Calculated properties

Within unimolecular rate theory on CCSD(T)//PBE0-D3(BJ), gaseous cyclo[CH(CH3)CH2CH2CH2CH2CH2] (partial pressure 10 Pa in 100 Pa of N2) (remark: the same calculation in ωB97M-V missed its lab check on main-group rates; faster routes may be missing) is found to have a log10 of an upper bound on the total one-step unimolecular decomposition rate in s⁻¹ (100 °C) of -32.6, a log10 of an upper bound on the total one-step unimolecular decomposition rate in s⁻¹ (200 °C) of -21.6, a log10 of an upper bound on the total one-step unimolecular decomposition rate in s⁻¹ (300 °C) of -14.4, a log10 of an upper bound on the total one-step unimolecular decomposition rate in s⁻¹ (400 °C) of -9.4 and a temperature at which an upper bound on the total one-step unimolecular decomposition rate reaches 0.01 s⁻¹ of 630 °C.

Within unimolecular rate theory on ωB97M-V//PBE0-D3(BJ), gaseous CH3CH2CCH (partial pressure 10 Pa in 100 Pa of N2) (remark: this method missed its lab check on main-group rates; faster routes may be missing) is found to have a log10 of an upper bound on the total one-step unimolecular decomposition rate in s⁻¹ (100 °C) of -27.6, a log10 of an upper bound on the total one-step unimolecular decomposition rate in s⁻¹ (200 °C) of -17.8, a log10 of an upper bound on the total one-step unimolecular decomposition rate in s⁻¹ (300 °C) of -11.5, a log10 of an upper bound on the total one-step unimolecular decomposition rate in s⁻¹ (400 °C) of -7.1 and a temperature at which an upper bound on the total one-step unimolecular decomposition rate reaches 0.01 s⁻¹ of 590 °C.

gaseous WCl3 (partial pressure 10 Pa in 100 Pa of N2) was studied in unimolecular rate theory on CCSD(T)//PBE0-D3(BJ) (remark: the same calculation in ωB97M-V missed its lab check on main-group rates; a ground state's spin is unsure), where its log10 of an upper bound on the total one-step unimolecular decomposition rate in s⁻¹ (100 °C) equals -44.2, its log10 of an upper bound on the total one-step unimolecular decomposition rate in s⁻¹ (200 °C) equals -32.2, its log10 of an upper bound on the total one-step unimolecular decomposition rate in s⁻¹ (300 °C) equals -24.4 and its log10 of an upper bound on the total one-step unimolecular decomposition rate in s⁻¹ (400 °C) equals -19.0.

gaseous MoF4 (partial pressure 10 Pa in 100 Pa of N2) was studied in unimolecular rate theory on CCSD(T)//PBE0-D3(BJ) (remark: the same calculation in ωB97M-V missed its lab check on main-group rates), where its log10 of an upper bound on the total one-step unimolecular decomposition rate in s⁻¹ (100 °C) equals -43.0, its log10 of an upper bound on the total one-step unimolecular decomposition rate in s⁻¹ (200 °C) equals -30.4, its log10 of an upper bound on the total one-step unimolecular decomposition rate in s⁻¹ (300 °C) equals -22.4 and its log10 of an upper bound on the total one-step unimolecular decomposition rate in s⁻¹ (400 °C) equals -17.0.

gaseous Mo(C6H6)2 (partial pressure 10 Pa in 100 Pa of N2) was studied in unimolecular rate theory on CCSD(T)//PBE0-D3(BJ) (remark: the same calculation in ωB97M-V missed its lab check on main-group rates), where its log10 of an upper bound on the total one-step unimolecular decomposition rate in s⁻¹ (100 °C) equals -32.1, its log10 of an upper bound on the total one-step unimolecular decomposition rate in s⁻¹ (200 °C) equals -21.3, its log10 of an upper bound on the total one-step unimolecular decomposition rate in s⁻¹ (300 °C) equals -14.3, its log10 of an upper bound on the total one-step unimolecular decomposition rate in s⁻¹ (400 °C) equals -9.4 and its temperature at which an upper bound on the total one-step unimolecular decomposition rate reaches 0.01 s⁻¹ equals 645 °C.

gaseous TaI3 (10 Pa in 100 Pa of N2) was studied in unimolecular rate theory on ωB97M-V//PBE0-D3(BJ) (remark: this method missed its lab check on main-group rates; a ground state's spin is unsure), where its log10 of an upper bound on the total one-step unimolecular decomposition rate in s⁻¹ (100 °C) equals -28.7, its log10 of an upper bound on the total one-step unimolecular decomposition rate in s⁻¹ (200 °C) equals -20.0, its log10 of an upper bound on the total one-step unimolecular decomposition rate in s⁻¹ (300 °C) equals -14.5 and its log10 of an upper bound on the total one-step unimolecular decomposition rate in s⁻¹ (400 °C) equals -10.7.

Within unimolecular rate theory on ωB97M-V//PBE0-D3(BJ), gaseous CO2 (partial pressure 10 Pa in 100 Pa of N2) (remark: this method missed its lab check on main-group rates; the fastest channel needs a change of spin, so may be far slower) is found to have a log10 of an upper bound on the total one-step unimolecular decomposition rate in s⁻¹ (100 °C) of -63.1, a log10 of an upper bound on the total one-step unimolecular decomposition rate in s⁻¹ (200 °C) of -47.6, a log10 of an upper bound on the total one-step unimolecular decomposition rate in s⁻¹ (300 °C) of -37.5 and a log10 of an upper bound on the total one-step unimolecular decomposition rate in s⁻¹ (400 °C) of -30.4.

Within unimolecular rate theory on PBE0-D3(BJ), gaseous WCl4 (partial pressure 10 Pa in 100 Pa of N2) (remark: the same calculation in ωB97M-V missed its lab check on main-group rates) is found to have a log10 of an upper bound on the total one-step unimolecular decomposition rate in s⁻¹ (100 °C) of -34.6, a log10 of an upper bound on the total one-step unimolecular decomposition rate in s⁻¹ (200 °C) of -23.9, a log10 of an upper bound on the total one-step unimolecular decomposition rate in s⁻¹ (300 °C) of -17.1 and a log10 of an upper bound on the total one-step unimolecular decomposition rate in s⁻¹ (400 °C) of -12.5.

Within unimolecular rate theory on ωB97M(2)//PBE0-D3(BJ), gaseous Cu(acac)2 (10 Pa in 100 Pa of N2, acac: acetylacetonate) (remark: the same calculation in ωB97M-V missed its lab check on main-group rates) is found to have a log10 of an upper bound on the total one-step unimolecular decomposition rate in s⁻¹ (100 °C) of -16.2, a log10 of an upper bound on the total one-step unimolecular decomposition rate in s⁻¹ (200 °C) of -9.2, a log10 of an upper bound on the total one-step unimolecular decomposition rate in s⁻¹ (300 °C) of -4.1, a log10 of an upper bound on the total one-step unimolecular decomposition rate in s⁻¹ (400 °C) of -0.4 and a temperature at which an upper bound on the total one-step unimolecular decomposition rate reaches 0.01 s⁻¹ of 355 °C.

Within unimolecular rate theory on PBE0-D3(BJ), gaseous BH2OC(CF3)(CHC(CF3)(O)) (partial pressure 10 Pa in 100 Pa of N2) (remark: the same calculation in ωB97M-V missed its lab check on main-group rates; faster routes may be missing) is found to have a log10 of an upper bound on the total one-step unimolecular decomposition rate in s⁻¹ (100 °C) of -8.0, a log10 of an upper bound on the total one-step unimolecular decomposition rate in s⁻¹ (200 °C) of -2.9, a log10 of an upper bound on the total one-step unimolecular decomposition rate in s⁻¹ (300 °C) of 0.4, a log10 of an upper bound on the total one-step unimolecular decomposition rate in s⁻¹ (400 °C) of 2.8 and a temperature at which an upper bound on the total one-step unimolecular decomposition rate reaches 0.01 s⁻¹ of 225 °C.

Within unimolecular rate theory on ωB97M(2)//PBE0-D3(BJ), gaseous CHCCHCCF2 (partial pressure 10 Pa in 100 Pa of N2) (remark: the same calculation in ωB97M-V missed its lab check on main-group rates; faster routes may be missing) is found to have a log10 of an upper bound on the total one-step unimolecular decomposition rate in s⁻¹ (100 °C) of -31.5, a log10 of an upper bound on the total one-step unimolecular decomposition rate in s⁻¹ (200 °C) of -21.2, a log10 of an upper bound on the total one-step unimolecular decomposition rate in s⁻¹ (300 °C) of -14.6, a log10 of an upper bound on the total one-step unimolecular decomposition rate in s⁻¹ (400 °C) of -9.9 and a temperature at which an upper bound on the total one-step unimolecular decomposition rate reaches 0.01 s⁻¹ of 675 °C.

gaseous SiCl3N(CH3)2 (partial pressure 10 Pa in 100 Pa of N2) was studied in unimolecular rate theory on ωB97M(2)//PBE0-D3(BJ) (remark: the same calculation in ωB97M-V missed its lab check on main-group rates), where its log10 of an upper bound on the total one-step unimolecular decomposition rate in s⁻¹ (100 °C) equals -32.3, its log10 of an upper bound on the total one-step unimolecular decomposition rate in s⁻¹ (200 °C) equals -21.5, its log10 of an upper bound on the total one-step unimolecular decomposition rate in s⁻¹ (300 °C) equals -14.4, its log10 of an upper bound on the total one-step unimolecular decomposition rate in s⁻¹ (400 °C) equals -9.3 and its temperature at which an upper bound on the total one-step unimolecular decomposition rate reaches 0.01 s⁻¹ equals 630 °C.

gaseous CH3CHCCCH2 (partial pressure 10 Pa in 100 Pa of N2) was studied in unimolecular rate theory on ωB97M(2)//PBE0-D3(BJ) (remark: the same calculation in ωB97M-V missed its lab check on main-group rates; faster routes may be missing), where its log10 of an upper bound on the total one-step unimolecular decomposition rate in s⁻¹ (100 °C) equals -28.8, its log10 of an upper bound on the total one-step unimolecular decomposition rate in s⁻¹ (200 °C) equals -19.1, its log10 of an upper bound on the total one-step unimolecular decomposition rate in s⁻¹ (300 °C) equals -12.8, its log10 of an upper bound on the total one-step unimolecular decomposition rate in s⁻¹ (400 °C) equals -8.2 and its temperature at which an upper bound on the total one-step unimolecular decomposition rate reaches 0.01 s⁻¹ equals 610 °C.

gaseous CH2NCCH (partial pressure 10 Pa in 100 Pa of N2) was studied in unimolecular rate theory on CCSD(T)//PBE0-D3(BJ) (remark: the same calculation in ωB97M-V missed its lab check on main-group rates; faster routes may be missing), where its log10 of an upper bound on the total one-step unimolecular decomposition rate in s⁻¹ (100 °C) equals -41.6, its log10 of an upper bound on the total one-step unimolecular decomposition rate in s⁻¹ (200 °C) equals -29.2, its log10 of an upper bound on the total one-step unimolecular decomposition rate in s⁻¹ (300 °C) equals -21.2 and its log10 of an upper bound on the total one-step unimolecular decomposition rate in s⁻¹ (400 °C) equals -15.6.

Within unimolecular rate theory on PBE0-D3(BJ), gaseous CH3C(CH3)NH (partial pressure 10 Pa in 100 Pa of N2) (remark: the same calculation in ωB97M-V missed its lab check on main-group rates; faster routes may be missing) is found to have a log10 of an upper bound on the total one-step unimolecular decomposition rate in s⁻¹ (100 °C) of -32.0, a log10 of an upper bound on the total one-step unimolecular decomposition rate in s⁻¹ (200 °C) of -21.2, a log10 of an upper bound on the total one-step unimolecular decomposition rate in s⁻¹ (300 °C) of -14.2, a log10 of an upper bound on the total one-step unimolecular decomposition rate in s⁻¹ (400 °C) of -9.3 and a temperature at which an upper bound on the total one-step unimolecular decomposition rate reaches 0.01 s⁻¹ of 645 °C.

gaseous WO2Cl (partial pressure 10 Pa in 100 Pa of N2) was studied in unimolecular rate theory on PBE0-D3(BJ) (remark: the same calculation in ωB97M-V missed its lab check on main-group rates), where its log10 of an upper bound on the total one-step unimolecular decomposition rate in s⁻¹ (100 °C) equals -52.3, its log10 of an upper bound on the total one-step unimolecular decomposition rate in s⁻¹ (200 °C) equals -38.5, its log10 of an upper bound on the total one-step unimolecular decomposition rate in s⁻¹ (300 °C) equals -29.6 and its log10 of an upper bound on the total one-step unimolecular decomposition rate in s⁻¹ (400 °C) equals -23.4.

Within unimolecular rate theory on PBE0-D3(BJ), gaseous MoF5 (partial pressure 10 Pa in 100 Pa of N2) (remark: the same calculation in ωB97M-V missed its lab check on main-group rates; faster routes may be missing) is found to have a log10 of an upper bound on the total one-step unimolecular decomposition rate in s⁻¹ (100 °C) of -37.6, a log10 of an upper bound on the total one-step unimolecular decomposition rate in s⁻¹ (200 °C) of -25.1, a log10 of an upper bound on the total one-step unimolecular decomposition rate in s⁻¹ (300 °C) of -17.8 and a log10 of an upper bound on the total one-step unimolecular decomposition rate in s⁻¹ (400 °C) of -12.7.

Within unimolecular rate theory on r2SCAN-D4//PBE0-D3(BJ), gaseous Ir(Me-amd)(CO)2 (10 Pa in 100 Pa of N2, Me-amd: N,N'-dimethylacetamidinate) (remark: the same calculation in ωB97M-V missed its lab check on main-group rates) is found to have a log10 of an upper bound on the total one-step unimolecular decomposition rate in s⁻¹ (100 °C) of -24.2, a log10 of an upper bound on the total one-step unimolecular decomposition rate in s⁻¹ (200 °C) of -15.2, a log10 of an upper bound on the total one-step unimolecular decomposition rate in s⁻¹ (300 °C) of -9.4, a log10 of an upper bound on the total one-step unimolecular decomposition rate in s⁻¹ (400 °C) of -5.3 and a temperature at which an upper bound on the total one-step unimolecular decomposition rate reaches 0.01 s⁻¹ of 510 °C.

gaseous Ru(PF3)5 (partial pressure 10 Pa in 100 Pa of N2) was studied in unimolecular rate theory on r2SCAN-D4//PBE0-D3(BJ) (remark: the same calculation in ωB97M-V missed its lab check on main-group rates), where its log10 of an upper bound on the total one-step unimolecular decomposition rate in s⁻¹ (100 °C) equals -6.2, its log10 of an upper bound on the total one-step unimolecular decomposition rate in s⁻¹ (200 °C) equals -0.7, its log10 of an upper bound on the total one-step unimolecular decomposition rate in s⁻¹ (300 °C) equals 2.9, its log10 of an upper bound on the total one-step unimolecular decomposition rate in s⁻¹ (400 °C) equals 5.3 and its temperature at which an upper bound on the total one-step unimolecular decomposition rate reaches 0.01 s⁻¹ equals 170 °C.

gaseous MoF6 (partial pressure 10 Pa in 100 Pa of N2) was studied in unimolecular rate theory on ωB97M(2)//PBE0-D3(BJ) (remark: the same calculation in ωB97M-V missed its lab check on main-group rates), where its log10 of an upper bound on the total one-step unimolecular decomposition rate in s⁻¹ (100 °C) equals -32.2, its log10 of an upper bound on the total one-step unimolecular decomposition rate in s⁻¹ (200 °C) equals -21.4, its log10 of an upper bound on the total one-step unimolecular decomposition rate in s⁻¹ (300 °C) equals -14.5, its log10 of an upper bound on the total one-step unimolecular decomposition rate in s⁻¹ (400 °C) equals -9.6 and its temperature at which an upper bound on the total one-step unimolecular decomposition rate reaches 0.01 s⁻¹ equals 685 °C.

gaseous RuF4 (10 Pa in 100 Pa of N2) was studied in unimolecular rate theory on PBE0-D3(BJ) (remark: the same calculation in ωB97M-V missed its lab check on main-group rates), where its log10 of an upper bound on the total one-step unimolecular decomposition rate in s⁻¹ (100 °C) equals -31.2, its log10 of an upper bound on the total one-step unimolecular decomposition rate in s⁻¹ (200 °C) equals -21.5, its log10 of an upper bound on the total one-step unimolecular decomposition rate in s⁻¹ (300 °C) equals -15.3 and its log10 of an upper bound on the total one-step unimolecular decomposition rate in s⁻¹ (400 °C) equals -11.1.

gaseous RhF4 (10 Pa in 100 Pa of N2) was studied in unimolecular rate theory on ωB97M-V//PBE0-D3(BJ) (remark: this method missed its lab check on main-group rates; unsure, as CCSD(T) disagrees), where its log10 of an upper bound on the total one-step unimolecular decomposition rate in s⁻¹ (100 °C) equals -19.4, its log10 of an upper bound on the total one-step unimolecular decomposition rate in s⁻¹ (200 °C) equals -12.5, its log10 of an upper bound on the total one-step unimolecular decomposition rate in s⁻¹ (300 °C) equals -8.1, its log10 of an upper bound on the total one-step unimolecular decomposition rate in s⁻¹ (400 °C) equals -5.1 and its temperature at which an upper bound on the total one-step unimolecular decomposition rate reaches 0.01 s⁻¹ equals 550 °C.

gaseous Rh(MeCp)(chd) (10 Pa in 100 Pa of N2, chd: 1,3-cyclohexadiene) was studied in unimolecular rate theory on PBE0-D3(BJ) (remark: the same calculation in ωB97M-V missed its lab check on main-group rates; faster routes may be missing; the fastest channel needs a change of spin, so may be far slower), where its log10 of an upper bound on the total one-step unimolecular decomposition rate in s⁻¹ (100 °C) equals -25.6, its log10 of an upper bound on the total one-step unimolecular decomposition rate in s⁻¹ (200 °C) equals -15.7, its log10 of an upper bound on the total one-step unimolecular decomposition rate in s⁻¹ (300 °C) equals -9.3, its log10 of an upper bound on the total one-step unimolecular decomposition rate in s⁻¹ (400 °C) equals -4.8 and its temperature at which an upper bound on the total one-step unimolecular decomposition rate reaches 0.01 s⁻¹ equals 485 °C.

gaseous ScCp3 (partial pressure 10 Pa in 100 Pa of N2) was studied in unimolecular rate theory on r2SCAN-D4//PBE0-D3(BJ) (remark: the same calculation in ωB97M-V missed its lab check on main-group rates), where its log10 of an upper bound on the total one-step unimolecular decomposition rate in s⁻¹ (100 °C) equals -18.5, its log10 of an upper bound on the total one-step unimolecular decomposition rate in s⁻¹ (200 °C) equals -10.0, its log10 of an upper bound on the total one-step unimolecular decomposition rate in s⁻¹ (300 °C) equals -4.6, its log10 of an upper bound on the total one-step unimolecular decomposition rate in s⁻¹ (400 °C) equals -0.7 and its temperature at which an upper bound on the total one-step unimolecular decomposition rate reaches 0.01 s⁻¹ equals 365 °C.

Within unimolecular rate theory on ωB97M-V//PBE0-D3(BJ), gaseous CH3N(CH3)CH2CHNCH3 (partial pressure 10 Pa in 100 Pa of N2) (remark: this method missed its lab check on main-group rates; faster routes may be missing) is found to have a log10 of an upper bound on the total one-step unimolecular decomposition rate in s⁻¹ (100 °C) of -18.9, a log10 of an upper bound on the total one-step unimolecular decomposition rate in s⁻¹ (200 °C) of -10.7, a log10 of an upper bound on the total one-step unimolecular decomposition rate in s⁻¹ (300 °C) of -5.3, a log10 of an upper bound on the total one-step unimolecular decomposition rate in s⁻¹ (400 °C) of -1.5 and a temperature at which an upper bound on the total one-step unimolecular decomposition rate reaches 0.01 s⁻¹ of 385 °C.

gaseous CH3NH2 (partial pressure 10 Pa in 100 Pa of N2) was studied in unimolecular rate theory on PBE0-D3(BJ) (remark: the same calculation in ωB97M-V missed its lab check on main-group rates), where its log10 of an upper bound on the total one-step unimolecular decomposition rate in s⁻¹ (100 °C) equals -32.4, its log10 of an upper bound on the total one-step unimolecular decomposition rate in s⁻¹ (200 °C) equals -22.4, its log10 of an upper bound on the total one-step unimolecular decomposition rate in s⁻¹ (300 °C) equals -16.0 and its log10 of an upper bound on the total one-step unimolecular decomposition rate in s⁻¹ (400 °C) equals -11.5.

Within unimolecular rate theory on ωB97M-V//PBE0-D3(BJ), gaseous Ru(dmpd)2 (10 Pa in 100 Pa of N2, dmpd: 2,4-dimethylpentadienyl) (remark: this method missed its lab check on main-group rates) is found to have a log10 of an upper bound on the total one-step unimolecular decomposition rate in s⁻¹ (100 °C) of -33.3, a log10 of an upper bound on the total one-step unimolecular decomposition rate in s⁻¹ (200 °C) of -21.6, a log10 of an upper bound on the total one-step unimolecular decomposition rate in s⁻¹ (300 °C) of -14.0, a log10 of an upper bound on the total one-step unimolecular decomposition rate in s⁻¹ (400 °C) of -8.7 and a temperature at which an upper bound on the total one-step unimolecular decomposition rate reaches 0.01 s⁻¹ of 655 °C.

gaseous HfCl4 (partial pressure 10 Pa in 100 Pa of N2) was studied in unimolecular rate theory on CCSD(T)//PBE0-D3(BJ) (remark: the same calculation in ωB97M-V missed its lab check on main-group rates), where its log10 of an upper bound on the total one-step unimolecular decomposition rate in s⁻¹ (100 °C) equals -52.8, its log10 of an upper bound on the total one-step unimolecular decomposition rate in s⁻¹ (200 °C) equals -38.0, its log10 of an upper bound on the total one-step unimolecular decomposition rate in s⁻¹ (300 °C) equals -28.5 and its log10 of an upper bound on the total one-step unimolecular decomposition rate in s⁻¹ (400 °C) equals -22.0.

Within unimolecular rate theory on PBE0-D3(BJ), gaseous PF3 (partial pressure 10 Pa in 100 Pa of N2) (remark: the same calculation in ωB97M-V missed its lab check on main-group rates) is found to have a log10 of an upper bound on the total one-step unimolecular decomposition rate in s⁻¹ (100 °C) of -59.5, a log10 of an upper bound on the total one-step unimolecular decomposition rate in s⁻¹ (200 °C) of -44.2, a log10 of an upper bound on the total one-step unimolecular decomposition rate in s⁻¹ (300 °C) of -34.3 and a log10 of an upper bound on the total one-step unimolecular decomposition rate in s⁻¹ (400 °C) of -27.4.

Within unimolecular rate theory on PBE0-D3(BJ), gaseous Al(Me-amd)I2 (10 Pa in 100 Pa of N2, Me-amd: N,N'-dimethylacetamidinate) (remark: the same calculation in ωB97M-V missed its lab check on main-group rates) is found to have a log10 of an upper bound on the total one-step unimolecular decomposition rate in s⁻¹ (100 °C) of -22.0, a log10 of an upper bound on the total one-step unimolecular decomposition rate in s⁻¹ (200 °C) of -14.5, a log10 of an upper bound on the total one-step unimolecular decomposition rate in s⁻¹ (300 °C) of -9.5, a log10 of an upper bound on the total one-step unimolecular decomposition rate in s⁻¹ (400 °C) of -6.0 and a temperature at which an upper bound on the total one-step unimolecular decomposition rate reaches 0.01 s⁻¹ of 570 °C.

gaseous WOBr3 (partial pressure 10 Pa in 100 Pa of N2) was studied in unimolecular rate theory on PBE0-D3(BJ) (remark: the same calculation in ωB97M-V missed its lab check on main-group rates; a ground state's spin is unsure), where its log10 of an upper bound on the total one-step unimolecular decomposition rate in s⁻¹ (100 °C) equals -26.2, its log10 of an upper bound on the total one-step unimolecular decomposition rate in s⁻¹ (200 °C) equals -17.5, its log10 of an upper bound on the total one-step unimolecular decomposition rate in s⁻¹ (300 °C) equals -12.0, its log10 of an upper bound on the total one-step unimolecular decomposition rate in s⁻¹ (400 °C) equals -8.3 and its temperature at which an upper bound on the total one-step unimolecular decomposition rate reaches 0.01 s⁻¹ equals 705 °C.

gaseous Al(iPr-amd)I2 (10 Pa in 100 Pa of N2, iPr-amd: N,N'-diisopropylacetamidinate) was studied in unimolecular rate theory on r2SCAN-D4//PBE0-D3(BJ) (remark: the same calculation in ωB97M-V missed its lab check on main-group rates), where its log10 of an upper bound on the total one-step unimolecular decomposition rate in s⁻¹ (100 °C) equals -19.5, its log10 of an upper bound on the total one-step unimolecular decomposition rate in s⁻¹ (200 °C) equals -11.5, its log10 of an upper bound on the total one-step unimolecular decomposition rate in s⁻¹ (300 °C) equals -6.0, its log10 of an upper bound on the total one-step unimolecular decomposition rate in s⁻¹ (400 °C) equals -2.1 and its temperature at which an upper bound on the total one-step unimolecular decomposition rate reaches 0.01 s⁻¹ equals 400 °C.